crystal & functional & remark & σ[ε(+1/-1)] over sites (q = -1: hydride only) [eV] \\
\hline
H_i in a-In-Ga-Zn-O (In:Ga:Zn = 4:1:1) & DD-PBE0 & a learned potential made the glass; not checked against measurements & 0.18 \\